{"compound": "gas-phase dissociative electron attachment e⁻ + SnHEt → SnEt + H⁻", "method": "r²SCAN-D4//ωB97X-D3(BJ)", "remark": "not checked against measurements", "0 K thermochemical threshold energy [eV]": 1.87}
{"compound": "gas-phase ion-pair formation e⁻ + Zr(MeCp)Me(OMe) → Zr(MeCp)Me⁺ + OCH3⁻ + e⁻", "method": "B2GP-PLYP-D3(BJ)//ωB97X-D3(BJ)", "remark": "not checked against measurements", "0 K thermochemical threshold energy [eV]": 9.35}
{"compound": "gas-phase ion-pair formation e⁻ + BF3(NCMe) → BF2(NCMe)⁺ + F⁻ + e⁻", "system": "NCMe: acetonitrile", "method": "r²SCAN-D4//ωB97X-D3(BJ)", "remark": "not checked against measurements", "0 K thermochemical threshold energy [eV]": 8.93}
{"compound": "gas-phase dissociative ionization e⁻ + NHEt → C2H5⁺ + NH + 2 e⁻", "system": "parent molecule: ethylaminyl radical", "method": "CCSD(T)//ωB97X-D3(BJ)", "remark": "not checked against measurements", "0 K thermochemical threshold energy [eV]": 11.38}
{"compound": "the gas-phase dissociative electron attachment e⁻ + Mo(NH2) → Mo + NH2⁻", "method": "CCSD(T)//ωB97X-D3(BJ)", "remark": "not checked against measurements; a structure keeps a stray imaginary mode", "0 K thermochemical threshold energy [eV]": 1.97}
{"compound": "dissociative (e, 2e) ionisation of an isolated Fe(allyl) molecule into allyl⁺ and atomic iron", "method": "r²SCAN-D4//ωB97X-D3(BJ)", "remark": "not checked against measurements; a ground state's spin is unsure", "0 K thermochemical threshold energy [eV]": 10.00}
{"compound": "gas-phase dissociative ionization e⁻ + Mo(MeCp)(CO)2 → Mo(MeCp)(CO)⁺ + CO + 2 e⁻", "method": "r²SCAN-D4//ωB97X-D3(BJ)", "remark": "not checked against measurements", "0 K thermochemical threshold energy [eV]": 8.66}
{"compound": "the gas-phase dissociative ionization e⁻ + Si2H4 → SiH2⁺ + SiH2 + 2 e⁻", "system": "parent molecule: disilene", "method": "r²SCAN-D4//ωB97X-D3(BJ)", "remark": "not checked against measurements", "0 K thermochemical threshold energy [eV]": 11.86}
{"compound": "appearance of H⁺ from gaseous SnH₂Cl₂ under electron impact (co-products: SnHCl₂ + 2 e⁻)", "method": "CCSD(T)//ωB97X-D3(BJ)", "remark": "not checked against measurements", "0 K thermochemical threshold energy [eV]": 16.68}
{"compound": "loss of H⁻ from HSO₂ on gas-phase electron attachment to leave neutral SO₂", "method": "ωB97M-V//ωB97X-D3(BJ)", "remark": "not checked against measurements", "0 K thermochemical threshold energy [eV]": -0.05}
{"compound": "the gas-phase dissociative electron attachment e⁻ + GaHF → GaH⁻ + F", "method": "ωB97M-V//ωB97X-D3(BJ)", "remark": "not checked against measurements", "0 K thermochemical threshold energy [eV]": 3.90}
{"compound": "gas-phase electron-impact dissociative ionization e + GaCl₂Br → GaCl₂⁺ + Br + 2e", "method": "ωB97M-V//ωB97X-D3(BJ)", "remark": "not checked against measurements", "0 K thermochemical threshold energy [eV]": 11.59}
{"compound": "process e⁻ + Ir(CO)(N₂) → Ir(N₂)⁻ + CO (DEA, gas phase)", "method": "ωB97M-V//ωB97X-D3(BJ)", "remark": "not checked against measurements; unsure, as CCSD(T) disagrees; a ground state's spin is unsure", "0 K thermochemical threshold energy [eV]": 1.99}
{"compound": "gas-phase dissociative ionization e⁻ + TiEtCl → TiCl + C2H5⁺ + 2 e⁻", "method": "ωB97M-V//ωB97X-D3(BJ)", "remark": "not checked against measurements", "0 K thermochemical threshold energy [eV]": 10.54}
{"compound": "gas-phase dissociative ionization e⁻ + triazole → C2H2N3⁺ (SMILES C1=NC=N[N]1) + H + 2 e⁻", "system": "parent molecule: 1,2,4-triazole", "method": "B2GP-PLYP-D3(BJ)//ωB97X-D3(BJ)", "remark": "this method's mean absolute error is over its lab check's limit; a ground state's spin is unsure", "0 K thermochemical threshold energy [eV]": 14.82}
{"compound": "the gas-phase ion-pair formation e⁻ + CF3NO → CF2NO⁺ (much stretched) + F⁻ + e⁻", "system": "parent molecule: trifluoronitrosomethane", "method": "PBE0-D3(BJ)//ωB97X-D3(BJ)", "remark": "not checked against measurements; a ground state's spin is unsure; DFT may falsely share the charge between the ion's pieces", "0 K thermochemical threshold energy [eV]": 10.68}